First-principles data

Formula, Symmetry, System, Theory, Remark, Total energy with respect to the CsCl structure type [meV/atom]
TiBi, P63/mmc, started as NiAs type, RPA@r²SCAN, -, -201.7
NiAl, Pmmn, -, SevenNet-0 (machine-learned potential), -, 24.97
VRu, "Imma, no. 74", -, RPA@r²SCAN, -, 51.10
MnCo, "P4/mmm, no. 123", -, SevenNet-0 (machine-learned potential), not the ground state, -23.87